{"compound": "rutile TiO2 with 1 C for Ti in 16 formula units", "system": "stress-free, space group Cm", "method": "r2SCAN+rVV10", "remark": "not checked against measurements", "ECoN(C)": 3, "maximum C displacement from the ideal position [Å]": 1.12, "maximum O displacement from the ideal position [Å]": 0.41}